With RPBE//rev-vdW-DF2, we obtain for CH2C(C)CH2* → CH2C(C)CH* + H* on Al/Cu-terminated η2-CuAl(001) (axes b < c < a) (remark: not checked against measurements) a ΔE of reaction with adsorbates at infinite separation of 1.24 eV.
With PBEsol, we obtain for Ir(111)-supported Sn5 cluster (lowest-energy structure found, unreacted with the surface) (remark: the same calculation in r2SCAN+rVV10 missed its lab check) a cluster binding energy per atom vs. separated adatoms on the surface (positive = bound) of 0.04 eV, a detachment energy of one atom to an isolated adatom of 0.04 eV and a fragmentation energy, N → 3 + 2 atoms, both fragments adsorbed of -0.05 eV.
With r2SCAN, we obtain for Cl bound to the O vacancy in RuO2 (ruthenium(IV) oxide) in P42/mnm, tetragonal (Cl adjacent to 3 Ru and 5 O) (remark: run without spin, though r2SCAN would give the crystal moments) a QTAIM atomic charge q(Cl) of -0.36 e and a Bader atomic volume of chlorine of 15.4 Å³.
Calculations on an O atom (bonded to 3 In and 1 Zn; 2.51 Å from the defect) at interstitial H (charge -1; as H on metal; nearest metals In at 1.9 Å, In at 2.0 Å, Zn at 2.7 Å, Ga at 2.9 Å and In at 3.4 Å) in amorphous In-Ga-Zn-O (In:Ga:Zn = 3:1:1) with r2SCAN (remark: not checked against measurements; a learned potential made the glass; usually not the lowest form at this charge; without the cell's charged background, about 0.2 eV higher per unit of positive charge; with the core hole its sign may differ) yield an O 1s BE shift (initial state only) vs. mean O BE of the defect-free film of -0.07 eV and an initial-state O 1s core-level binding energy shift relative to the same atom in the defect-free structure of -0.32 eV.
Calculations on the Sc_Hf-Ti_Hf complex in HfO2 (hafnia) in Pca21, orthorhombic (charge 0, spin 1/2, about C1 symmetry, nucleus: Hf with 7 O at 2.02 to 2.30 Å, 2.3 Å from the atom with the most spin) with HSE06 (remark: hardly checked against measurements for such a metal; a lower, rearranged state exists; the electron may be partly the host's own; the isotropic part lacks core polarization) yield an isotropic hyperfine coupling constant of ¹⁷⁷Hf of -13.3 MHz and a ¹⁷⁷Hf anisotropic hyperfine parameter b (A∥ = a + 2b) of -0.55 MHz.
With HSE06 ΔSCF on r2SCAN+rVV10 geometries, we obtain for a Si atom (bonded to 4 Cl, and to O of the surface) of intact adsorbed SiCl4 on clean m-ZrO2(-111) (adsorbed at an areal density of 0.75/nm²) (remark: not checked against measurements; at best metastable, as a reacted form is lower) a Si 2p3/2 core-level shift with respect to Si bound to 4 Cl atoms in gaseous SiCl4 of -2.00 eV.
With r2SCAN, we obtain for the Vac_S-Vac_S complex in sphalerite (zinc sulphide) (in the q = -2 charge state) (remark: such values missed their lab check, which had only other elements) an initial-state S 2p core-level binding energy shift relative to the pristine crystal, averaged over 2 atoms at 4.9 Å from the defect center (higher value of 2 inequivalent site types at that distance) of -0.65 eV and a S 2p binding-energy shift from the defect-free crystal in the initial-state approximation (average of 2 atoms 5.0 Å from the defect center) of -0.74 eV.
With PBEsol ΔSCF on r2SCAN+rVV10 geometries, we obtain for a surface Si atom (bonded to O, Si and Ge, and to C of the adsorbate; 1.5 Å below the adsorbate-free surface's top heavy atom) beside reacted hexafluorobutadiene (inserted into a surface Ge-Si bond) on Si0.5Ge0.5(100) passivated with OH on the Si end and H on the Ge end of every dimer, switching sides from one dimer to the next in the row (adsorbed at an areal density of 0.82/nm²) (remark: its lab check passed, but had no case like this; one random arrangement of the alloy; other products may be lower) a Si 2p3/2 core ionization energy (relative to the vacuum level of the surface with no adsorbate, calibrated using one experimental peak) of 104.90 eV and a Si 2p3/2 relative binding energy (substrate line set to zero) of 1.14 eV.